DFT results

SevenNet-0 (machine-learned potential) predicts that Ba<sub>3</sub>TaZr<sub>2</sub>O<sub>9</sub> (space group P4/mmm, no. 123) has a formation enthalpy of -3.16 eV per atom.
MACE-MPA-0 (machine-learned potential) predicts that an isolated sheet of Sc<sub>4</sub>O<sub>3</sub>Se<sub>3</sub> has a formation enthalpy of -2.48 eV per atom.
GGA-PBEsol predicts that PtPdTe<sub>2</sub>S<sub>2</sub> (space group P2/m, no. 10) has a formation enthalpy of -0.36 eV per atom.
optB88-vdW gives NaGaSSe (space group R3m, no. 160) a formation enthalpy of -0.26 eV per atom.
AM05 gives GeSi<sub>3</sub> (space group P-4m2, no. 115) a formation enthalpy of 0.01 eV per atom.
rev-vdW-DF2 predicts that 2H-WSe<sub>2</sub> (space group P6<sub>3</sub>/mmc, no. 194) has a formation enthalpy of -0.55 eV per atom. As measured, it has a formation enthalpy of -190.2 kJ/mol (298.15 K, third-law evaluation of vapour pressures at 1173-1423 K, uncertainty 10 kJ/mol, Knudsen effusion).
GGA-PBE predicts that RuFeNiAl (space group F-43m, no. 216) has a formation enthalpy of -0.31 eV per atom.
GGA-PBEsol gives Bi<sub>2</sub>Sb<sub>2</sub>SeTe<sub>5</sub> (space group Cm, no. 8) a formation enthalpy of -0.18 eV per atom.
r²SCAN predicts that MgAl<sub>2</sub>O<sub>4</sub> (space group I4/mmm, no. 139) has a formation enthalpy of -2.14 eV per atom. When MgAl2O4 (Fd-3m) is measured, the formation enthalpy is -2299.9 kJ/mol (298 K).
PET-MAD-S 1.6 (machine-learned potential) gives In<sub>2</sub>AsSb (space group P3m1, no. 156) a formation enthalpy of -0.27 eV per atom.
GGA-PBE gives Ba<sub>2</sub>SbVO<sub>6</sub> (space group Pm, no. 6) (remark: doubtful: it includes the strain energy of another functional's geometry) a formation enthalpy of -2.24 eV per atom.
r²SCAN predicts that Co<sub>5</sub>Ni<sub>2</sub>Cu (space group P3m1, no. 156) (remark: doubtful: it includes the strain energy of another functional's geometry) has a formation enthalpy of 0.02 eV per atom.